Computed values

compound, space group, case, functional, remark, result
the gas-phase reaction BMe2(CF3) → BMe2 + CF3, -, -, a collision-limit estimate on ωB97M-V//PBE0-D3(BJ), not checked against measurements, upper bound on log10(k∞/s⁻¹) at 200 °C -30.3; upper bound on log10(k∞/s⁻¹) at 300 °C -21.6; upper bound on log10(k∞/s⁻¹) at 400 °C -15.5
clean C54-TiSi₂(001), -, "S atom (bonded to 2 O, and to Si of the surface) of intact adsorbed SO2, adsorbate coverage of 0.64 per nm²", r2SCAN ΔSCF on r2SCAN+rVV10 geometries, "its lab check passed, but had no case like this; the thin slab distorts; the surface is metastable, as it has a lower form; at best metastable, as a reacted form is lower", "S 2p3/2 BE (vs. EF, one-point calibration to experiment) 165.20 eV"
MgO, -, "B-Sc pair (B_Mg–Sc_Mg), charge +1, spin 1/2, about Cs symmetry, nucleus: Sc with 6 O at 2.04 to 2.19 Å, part of the defect, 3.45 Å from the atom with the most spin", PBEsol on HSE06 geometries, transition-metal guests' couplings missed their lab check, ⁴⁵Sc isotropic hfc constant 4.97 MHz; anisotropic hyperfine constant b of ⁴⁵Sc (A∥ = a + 2b) 0.45 MHz
a shorted capacitor of wurtzite Al0.75Y0.25N (0001) between Zr-ended ZrN(111) electrodes, -, "8 cation planes thick, ordered alloy with zigzag chains of the rarer cation, rock-salt ZrN strained to fit the film, abrupt single-domain model, planes counted from the interface that the polarization points away from", r2SCAN+rVV10, not checked against measurements, cation ⟨q_Bader⟩ in cation layer 1 2.21 e; cation ⟨q_Bader⟩ in cation layer 2 2.27 e; cation ⟨q_Bader⟩ in cation layer 3 2.28 e; cation ⟨q_Bader⟩ in cation layer 4 2.28 e; cation ⟨q_Bader⟩ in cation layer 5 2.28 e; cation ⟨q_Bader⟩ in cation layer 6 2.28 e
cubic BN (F-43m) with O on 3.12% of the N sites (2.7×10²¹ cm⁻³), -, "periodic array of neutral dopants, at the undoped r2SCAN lattice, no spin-orbit coupling", HSE06 on r2SCAN geometries, not checked against measurements, number of conduction-band electrons per donor 1; calculated EC − EV of the undoped host 5.785 eV
adsorbate-free InSb(110), -, "reaction CBr4(g) → CBr3* + Br* (dissociative adsorption; CBr3 goes to the Sb atom and Br to the In atom) at two bonded surface atoms (bare In and bare Sb), lateral cell area of 1.80 nm²", r2SCAN+rVV10, not checked against measurements, reactant adsorption energy (negative if bound) -0.68 eV; energy of the product relative to the separated reactants -2.25 eV
clean monoclinic ZrO₂(001), -, "ordered monolayer of the amine C18H39N (R-NH2 → RNH2*, R = octadecyl), coverage 2.48 molecules nm⁻², 2 per surface cell", rev-vdW-DF2, this kind of calculation missed its lab check; such tilts were far too large; includes a rearrangement of the surface, "average cant angle of the tails, measured from the surface normal 62.5 degrees"
H-decorated V_Si near the HfSiO₄/Si(001) interface, -, "3.1 Å deep in Si, interface 1, top HfSiO₄/Si(001) interface", HISS, one site in one model; includes a wider rearrangement of the stack; the defect moves or rebonds away from this site; not checked against measurements, "ΔE_rxn for passivation (ref. molecular H₂, EF at Si midgap, neg. = exothermic) 0.38 eV"
amorphous In-Ga-Zn oxide (In:Ga:Zn = 1:1:4), -, defect-free, r2SCAN with semicore states, such values missed their lab check; a learned potential made the glass, "highest average absolute ⁶⁷Zn quadrupole coupling constant C_Q of 6 quenched models 23.3 MHz; 1σ inter-sample scatter of the mean ⁶⁷Zn NQCC magnitude, C_Q, over 6 quenched models 1.7 MHz; mean size of the quadrupole coupling C_Q of ⁷¹Ga, mean over 6 quenched samples 15.9 MHz; gallium-71 mean absolute C_Q (min of 6 quenched samples) 13.3 MHz; average magnitude of the ⁷¹Ga quadrupole coupling constant C_Q, maximum of 6 quenched samples 17.2 MHz; 1σ sample-to-sample spread in the mean absolute ⁷¹Ga quadrupolar coupling constant C_Q across 6 quenched samples 1.5 MHz"
Pca2_1 Hf₀.₅Zr₀.₅O₂(111) ferroelectric capacitor with Rh(111) electrodes under short-circuit boundary conditions, -, "6 cation planes thick, ordered alloy, fcc Rh strained to fit the film, abrupt single-domain model, polarization counted from cubic fluorite, with 1/2 N added for each outermost cation at its top interface, polarized away from the top interface, planes counted from the interface that the polarization points away from", r2SCAN+rVV10, not checked against measurements, plane-resolved DOS at E = EF in cation plane no. 1 0.028 per eV per cation; plane-resolved DOS at E = EF in cation plane no. 2 0.0015 per eV per cation; plane-resolved DOS at E = EF in cation plane no. 3 9.7e-05 per eV per cation; plane-resolved DOS at E = EF in cation plane no. 4 0.00017 per eV per cation; plane-resolved DOS at E = EF in cation plane no. 5 0.0040 per eV per cation; plane-resolved DOS at E = EF in cation plane no. 6 0.065 per eV per cation
monoclinic HfO₂, "P2₁/c, monoclinic", "Ba-vacancy pair (Ba_Hf–Vac_O), defect charge -2, O site with CN = 3, host d(O–Hf) = 2.04–2.14 Å", DFT (r2SCAN), "such values missed their lab check, which had only other elements; the frozen core may make Hf's shifts 10 to 20% too large", Hf 4f binding energy shift relative to defect-free bulk in the initial-state approximation (single atom 2.6 Å from the defect centre) -0.88 eV; Hf 4f binding energy shift relative to defect-free bulk in the initial-state approximation (single atom 2.7 Å from the defect centre) -0.61 eV
H interstitial near the Si₃N₄–Si(001) interface, -, "within amorphous Si₃N₄, 1.5 Å off interface 2, attached to 1 N in charge state q = +1, to 1 Si in charge state q = -1", hybrid DFT (HSE06), "one site in one model; the H stays a proton, with its electrons on the stack's own atoms", "net spin polarization N↑ − N↓ in charge state 0 1 μ_B; shortest interatomic distance from the H atom to a bonded neighbour, N, charge state 0 1.012 Å; intrinsic atomic orbital (IAO) partial charge of H in charge state 0 0.32 e; Hirshfeld spin on the main spin-bearing atom, Si, q = 0 0.52 μ_B"
one Cs atom on free-standing monolayer h-BN with a six-atom hole (one ring) whose 6 rim atoms each carry one H, -, where it lands, r2SCAN+rVV10, -, minimum Cs–H separation 3.39 Å
uncoated RuO₂(110) substrate, -, "ordered monolayer of the phosphonic acid C12H27O3P (R-PO(OH)2 → RPO3H* + H*, R = dodecyl, H* on a surface anion), coverage 5.1 molecules nm⁻², 2 per surface cell", BEEF-vdW on rev-vdW-DF2 geometries, "not checked against measurements; r2SCAN+rVV10's magnetism here may be an artefact; not every molecule is bonded to the surface; protons moved, so the layer isn't quite the equation's product; without spin, though the layer may be magnetic", reaction energy per molecule relative to the uncoated surface and gas-phase molecules (negative = favorable) -2.57 eV
alpha-quartz SiO2, P3221, "B on Si's site next to interstitial K, charge 0, atom: K with 7 O at 2.41 to 3.12 Å, 1 B at 2.81 Å and 2 Si at 2.95 to 2.99 Å, part of the defect", HSE06 ΔSCF on r2SCAN geometries, "such values missed their lab check, which had only other elements", K 2p core-level shift with respect to the potassium interstitial in the +1 charge state -1.31 eV
"Ba-substituted Pbca ZrO₂ (antipolar orthorhombic), Ba/(all cations) = 6.25%, compensating O vacancy site fraction = 3.12%", -, "epitaxially strained to the (001) plane of the polar phase at 0% biaxial strain, in its own lowest-energy orientation, single Zr₃₀Ba₂O₆₂ SQS", HSE06 on r2SCAN+rVV10 geometries, not checked against measurements, film energy relative to the polar orthorhombic phase (Pca2_1) film -17.4 meV per formula unit
the reaction Si(CH3)(N(CH3)2)* → N(CH3)2* + SiCH3* on W(110), -, -, r2SCAN+rVV10//rev-vdW-DF2, the same calculation in rev-vdW-DF2 missed its lab check, "intrinsic activation energy of the surface step, from the adsorbed reactant 0.75 eV"
gaseous PtBr2, -, name: platinum dibromide, binary-encounter-Bethe (BEB) theory on G0W0 levels//ωB97X-D3(BJ), not checked against measurements, total EI cross section (12 eV) 0.701 Å²; total EI cross section (15 eV) 3.18 Å²; total EI cross section (20 eV) 6.88 Å²; total EI cross section (30 eV) 11.3 Å²; total EI cross section (50 eV) 14.4 Å²; total EI cross section (70 eV) 14.7 Å²
"4H-SiC:Se (P63mc, [Se] = 3.0×10²¹ cm⁻³, 6.25% of Si sites)", -, "neutral dopant in a periodic supercell, quasi-cubic site with 4 C neighbors, undoped r2SCAN lattice parameters, Cs site symmetry, without SOC", HSE06 on r2SCAN geometries, "not checked against measurements; another form is close in energy, and other methods may prefer it; one dopant per cell can't show mixed charge states", free-carrier-to-dopant ratio n_free/N_dop (carriers in host bands) 0.00
gaseous Cr(CO)5(SMe2), -, name: pentacarbonyl(dimethyl sulfide)chromium, ωB97M-V without VV10//ωB97X-D3(BJ), not checked against measurements, "α_iso (static, electronic) 23.1 Å³"
"OH-covered α-Al₂O₃(0001), 15.3 bridging OH per nm²", -, "one impact of a neutral 25 eV Ar atom, incident along the surface normal, on a trajectory passing 1.44 Å from the H atom 0.8 Å above the top and 0.95 Å from the O atom at the top, substrate at 0 K, at the moment of maximum force on the projectile", RPBE on r2SCAN geometries, "not checked against measurements; one trajectory, not a mean", potential energy relative to the slab at rest and the projectile at infinity 8.02 eV
a-InGaZnO (In:Ga:Zn = 1:4:1), -, "Ga atom (with a share of the trapped electrons; neighbours O at 1.91, 1.93 and 1.94 Å; nearest metal Ga at 2.52 Å; 1.52 Å from the defect) at an O vacancy (charge 0; the missing O was bonded to 2 Ga and 1 Zn; nearest metals Ga at 1.5 Å, Ga at 1.6 Å, Zn at 2.7 Å, Ga at 3.0 Å and Ga at 3.5 Å)", DFT (r2SCAN), not checked against measurements; a learned potential made the glass; with the core hole its sign may differ, "ΔEB(Ga 1s, initial state) with respect to the pristine-film Ga average 0.38 eV; initial-state gallium 1s core-electron binding energy minus that of the same atom without the defect 0.35 eV"
reaction Co(CH₂CHCH₂)(CO)₃* → Co(CO)₃* + CH₂CHCH₂* on the Co/Si termination of CoSi(100) precovered by CH₃ at 5.1 per nm², -, lateral cell area: 1.56 nm², rev-vdW-DF2, "the barrier may be too high, as the path starts above the reactants' lowest state", length of the breaking Co-C bond in the transition state 3.12 Å; TS imaginary mode frequency with a frozen slab (absolute value) 160 cm-1; q_Bader(ads) at the TS -1.45 e; ΔZPE‡ (forward) -0.07 eV
ordered Sc₀.₁₂₅Al₀.₈₇₅N, "Cm, monoclinic", "Li on the Sc site (Li_Sc), atomically ordered alloy", DD-RSH-CAM, -, E(0/-1) - E_VBM 1.94 eV; E_CBM - E(0/-1) 4.07 eV; E(-1/-2) - E_VBM 2.63 eV; E_CBM - E(-1/-2) 3.37 eV
gas-phase abstraction WH2Cp2 + Br → WHCp2 + HBr, -, -, r2SCAN-D4//ωB97X-D3(BJ), the same calculation in ωB97M-V missed its lab check on activation energies; the saddle lies below the separated products; strong spin-orbit coupling is left out, "Δ‡H at 298 K (doublet PES, referenced to separated reactants) -110.7 kJ/mol"
trigonal LiNbO₃, -, "interstitial Fe atom (Feᵢ), μi = μi(pure element) for every species", rev-vdW-DF2 with HSE06 band edges, a lower state may be missing; the guest may have taken a host atom's site; not checked against measurements, formation energy with the Fermi level at midgap -0.80 eV; q minimizing the formation energy E_f(q) at EF = Eg/2 above the VBM 3 e
CoSi2, Fm-3m, "free-standing 1.13 nm thick (110) film, 6 atomic layers, with 5 N atoms/nm² adsorbed in an ordered layer on the top face", DFT (r2SCAN), this method missed its lab check on elements' work functions; the adsorbed layer is unstable against desorbing as molecules, mean work function φ (upper and lower surfaces) 5.26 eV
AlN(0001) with 0.75 F per top-layer Al atom, -, "surface Al atom (bonded to 3 N; 2.1 Å below the adsorbate-free surface's top heavy atom) beside intact adsorbed pyridine, adsorbate coverage of 1.00 per nm²", HSE06 ΔSCF on r2SCAN+rVV10 geometries, "its lab check passed, but had no case like this; the slab has an unscreened polarization field; the slab's own field lowers the top's lines by roughly 0.55 eV against the substrate's; its calibration, in a metal, may not carry over; a bond of the surface opens", "Al 2p3/2 core ionization energy (relative to the vacuum level of the surface with no adsorbate, calibrated using one experimental peak) 80.65 eV"
extra hydrogen atom in an interstitial position near the boundary between HfO₂ (amorphous) and MoS₂ (monolayer), -, "0.4 Å inside 1L MoS₂ from interface #2, 1 O neighbours at charge +1, 1 Hf neighbours at charge -1", HSE06+D3(BJ), one site in one model; one charge is only metastable; this method missed its lab check; includes rebonding, mass-weighted distortion ΔQ (+1/-1) 10.1 amu^½ Å
the gas-phase protolysis GaH2(C2H5) + H2 → GaH3 + C2H6, -, -, ωB97M-V//ωB97X-D3(BJ), -, molar reaction enthalpy ΔrH at T = 298 K -30.6 kJ/mol; ΔGr at 1 bar and 100 °C -31.7 kJ/mol; ΔGr at 1 bar and 200 °C -31.6 kJ/mol; ΔGr at 1 bar and 300 °C -31.2 kJ/mol; ΔGr at 1 bar and 400 °C -30.4 kJ/mol
interstitial O near the orthorhombic HfO₂(100)/amorphous SiO₂ interface, -, "depth of 4.8 Å in amorphous SiO₂ from interface 1, 2 Si neighbor(s) in charge state 0, 2 Si neighbor(s) in charge state -2", DFT (r2SCAN), one site in one model; the defect moves or rebonds away from this site; its depth differs with its charge; the same calculation in HSE06 missed its lab check, thermodynamic transition level (0/-2) with respect to the valence band maximum of orthorhombic HfO₂ 1.98 eV
tellurium-doped GaAlAs₂ (P-4m2) containing 6.8×10²⁰ cm⁻³ of substitutional Te_As (3.12% of that sublattice), -, "long-range-ordered alloy, regularly spaced neutral dopants, constrained to the pristine r2SCAN cell, no SO coupling", HSE06 on r2SCAN geometries, this method missed its lab check, "optical effective mass along the c axis (undoped host, rigid bands, same electron concentration) 0.368 m₀; optical mass tensor component normal to c for undoped host bands rigidly filled to the same electron density 0.307 m₀"